Calculated properties

Formula & Space group & Case & Method & Minimum S-W distance [Å] & Separation of the sulfur atom from the closest ideal S-neighboring tungsten lattice site [Å] & Jump length λ of the sulfur atom [Å] \\
\hline
wolfram (W) & #223 & sulfur diffusing interstitially, highest saddle point along the three-dimensional migration path, S with 5 W in its first coordination shell & DFT-r2SCAN & 2.14 & 1.56 & 2.53 \\